Compound & Space group & Theory & Volume [Å³/atom] \\
\hline
trigonal Ti$_3$SnCGe$_3$ & No. 156 & r2SCAN & 18.6 \\